Computed values

α-cristobalite SiO2(101) slab with single (Q3) silanols at a coverage of 4.9 nm⁻², surface O atom (bonded to Si, and to Hf of the adsorbate; 0.3 Å below the adsorbate-free surface's top heavy atom) beside the adsorbed product of the step O-H* + HfI4 → O-HfI3* + HI, coverage = 0.61/nm2 / r²SCAN+rVV10 (remark: the product may have lower forms) / O–Si bond length: 1.62 Å / substrate–adsorbate bond distance d(O–Hf): 1.91 Å